First-principles data

compound & system & theory & remark & E$_B$(Ga 2p) − ⟨E$_B$(Ga 2p, defect-free film)⟩ [eV] \\
\hline
amorphous InGaZnO$_4$ quenched at 270 K/ps & Ga atom (neighbours O at 1.81, 1.84 and 1.94 Å; H at 1.54 Å; nearest metal In at 2.94 Å; 1.54 Å from the defect) at an O vacancy holding one H (charge -1; as H on metal; the missing O was bonded to 2 In and 1 Ga; nearest metals In at 1.8 Å, Ga at 2.1 Å, In at 2.4 Å, In at 3.5 Å and Ga at 3.5 Å) & r2SCAN ΔSCF & not checked against measurements; a learned potential made the glass; it may ionize in a larger cell; metals trap two of the electrons, and in HSE06 such forms are almost never as stable as charge +1; without the cell's charged background, about 0.2 eV higher per unit of positive charge & -0.34 \\